Computed values

[r2SCAN+rVV10] amorphous HfO2 with 6.7 F per nm², ligand transfer F* + HCOOH → HCOO* + HF, which hands HCOO to a top Hf atom (originally bonded to 5 F and 1 O), 1.19 nm² cell (remark: one patch of a glass that a learned potential made; the surface is metastable, as it has a lower form): d(O–Hf) of the new bond in the product = 2.14 Å